Calculated properties

At the transition-state theory on r²SCAN+rVV10 level, the reaction Hf(NMe2)4 → HfC8H24N4(H)* (in which the surface's O-H bond parts, with what it took from the surface in brackets; Hf(NMe2)4 = tetrakis(dimethylamido)hafnium) at a full inhibitor layer of butanoic acid (bound by nPrCOOH + OH* → C4H7O2* + H2O; 5.0 per nm²), less one molecule per cell, on amorphous HfO2 surface bearing 6.7 OH groups per nm² (1.19 nm² cell, gas at 10 Pa) (remark: not checked against measurements; a product has no bond to the surface, and might desorb; one patch of a glass that a learned potential made; the product can fall back, so it assumes a further step that takes 1 s; with estimated vibrations) shows a log10 of the net rate per site in s⁻¹, ignoring competing reactions (150 °C) of -22.2, a log10 of the net rate per site in s⁻¹, ignoring competing reactions (250 °C) of -21.9 and a log10 of the net rate per site in s⁻¹, ignoring competing reactions (350 °C) of -21.8.